Calculated properties

With RPBE, we obtain for diffusion of W along the (11-23)[1-100] symmetric tilt GB in hcp Ru (remark: the same calculation in r2SCAN missed its lab check) an activation energy for migration of the W–vacancy pair on Ru sites along [1-100] of 1.23 eV, an activation energy for migration of the W–vacancy pair on Ru sites along [11-2-2] of 1.23 eV and a tungsten interstitial or interstitialcy migration barrier in the [1-100] direction of 0.93 eV.